HfZrO₄ (Pc), Al-Ta pair (Al_Zr–Ta_Hf), polar orthorhombic phase, Hf and Zr in alternate (001) planes, charge -1, spin 1/2, about C1 symmetry, nucleus: Zr with 7 O at 2.05 to 2.31 Å, 3.43 Å from the atom with the most spin by DD-PBE0 on HSE06 geometries (remark: hardly checked against measurements for such a metal; the isotropic part is numerically unsure by about 3 MHz; the isotropic part lacks core polarization) → isotropic ⁹¹Zr hyperfine coupling a -3.36 MHz
a-Ga-Zn-O (cation ratio Ga:Zn = 1:1), Zn atom (bonded to 4 O; 2.47 Å from the defect) at interstitial H (charge -1; as a hydroxyl; nearest metals Ga at 2.4 Å, Zn at 2.5 Å, Zn at 2.5 Å, Ga at 2.8 Å and Ga at 3.0 Å) by r²SCAN (remark: not checked against measurements; a learned potential made the glass; metals trap two of the electrons; without the cell's charged background, about 0.2 eV higher per unit of positive charge; with the core hole its sign may differ) → initial-state Zn 1s binding-energy shift (relative to its element's mean in the defect-free film) 0.13 eV, initial-state Zn 1s binding-energy shift (relative to the same atom without the defect) -0.02 eV
C diffusion along the coincidence interface of Rh(111) with N-terminated WC-type TaN(0001), matched at 16:13 surface cells, rotated by 13.9°, TaN strained by 1.5% and 1.5% by PBEsol (remark: the same calculation in r2SCAN missed its lab check; an idealized interface) → segregation energy from its most stable site in bulk Rh (negative if bound) -0.18 eV
the gas-phase dissociative ionization e⁻ + NiMe2(tmeda) → NiMe2 + tmeda⁺ + 2 e⁻, tmeda: tetramethylethylenediamine by r2SCAN-D4//ωB97X-D3(BJ) (remark: not checked against measurements; a ground state's spin is unsure) → thermochemical threshold energy at 0 K 8.63 eV